According to DFT-HSE06, the aluminum-gallium pair (Al_{Si}–Ga_{Si}) in diamond cubic Si (Fd-3m) (charge -1, spin 1/2, about C3v symmetry, nucleus: Si with 3 Si at 2.34 to 2.35 Å and 1 Al at 2.41 Å, 4.04 Å from the atom with the most spin, mean of 3 alike) has a local spin population from Voronoi analysis of 0.025 electrons, a spin-up minus spin-down s occupation in the atom's PAW sphere of 0.001 electrons, a spin-up minus spin-down p occupation in the atom's PAW sphere of 0.007 electrons and a d-orbital spin population in the atom's PAW sphere of 0.002 electrons.

According to r²SCAN on HSE06 geometries, copper substituting for silicon (Cu_{Si}) in 4H-SiC (4H polytype, charge +1, spin 1, on the hexagonal site of Si, about C1 symmetry, nucleus: C with 3 Si at 1.88 to 1.90 Å and 1 Cu at 2.02 Å, 3.27 Å from the atom with the most spin) has a local spin population from Voronoi analysis of 0.108 electrons.

According to PBEsol on HSE06 geometries, an interstitial tungsten atom (W_{i}) in m-HfO2 (charge -1, spin 1/2, about C1 symmetry, nucleus: Hf with 7 O at 2.04 to 2.23 Å, 5.24 Å from the atom with the most spin) has a local spin population from Voronoi analysis of 0.012 electrons.

At the DD-PBE0 on HSE06 geometries level, the nitrogen-fluorine pair (N_{O}–F_{i}) in alpha-quartz SiO2 (P3221) (charge +1, spin 1/2, about C1 symmetry, nucleus: Si with 3 O at 1.58 to 1.59 Å and 1 N at 1.85 Å, 1.85 Å from the atom with the most spin) shows a local spin population from Voronoi analysis of -0.005 electrons.

At the PBEsol on HSE06 geometries level, the carbon-vacancy pair (C_{N}–V_{N}) in β-Si3N4 (P63/m) (charge -1, spin 1/2, on the N site with 3 Si at a mean 1.73 Å and the N site with 3 Si at a mean 1.74 Å, about Cs symmetry, nucleus: Si with 3 N at 1.75 to 1.77 Å, with the most spin) shows a local spin population from Voronoi analysis of 0.388 electrons.

According to DD-PBE0 on HSE06 geometries, interstitial Si in zinc-blende SiGe (F-43m) (an ordered alloy, charge -1, spin 1/2, about C1 symmetry, nucleus: Si with 4 Si at 2.35 to 2.46 Å and 1 Ge at 2.53 Å, part of the defect, 2.53 Å from the atom with the most spin) (remark: the state is in doubt; probably depends on the cell's size) has a local spin population from Voronoi analysis of 0.032 electrons.